Calculated properties

DFT-r2SCAN gives Pu2ThN4 (space group Cmcm, no. 63) an EFG tensor eigenvalue Vzz for Th of -36.4 ×10²¹ V/m², a (Vxx − Vyy)/Vzz at the Th site of 0.39, an absolute value of eQV_zz/h at the thorium nucleus of 2735 MHz and a highest zero-field quadrupole resonance frequency of the Th nuclei of 797 MHz.

r2SCAN+rVV10 predicts that C20H8F6O6 (space group P-1, no. 2) has a VB1–VB2 splitting of 0.10 eV.

r2SCAN+U predicts that MnLi5O4 (space group P-1, no. 2) has a ⟨V_Bader⟩(Li) of 2.8 Å3, a ⟨V_Bader⟩(Mn) of 8.8 Å3 and a ⟨V_Bader⟩(O) of 15.6 Å3.

DFT-r2SCAN predicts that AlFeY3S7 (space group P6_3, no. 173) has an Y 4d PDOS per atom integrated over occupied states of 1.7, a Fe 3d PDOS per atom integrated over occupied states of 6.4, a band center ε_3d − E_VBM of occupied Fe states of -3.24 eV, an Al 3p PDOS per atom integrated over occupied states of 1.6, a S 3p PDOS per atom integrated over occupied states of 4.8 and a band center ε_3p − E_VBM of occupied S states of -3.33 eV.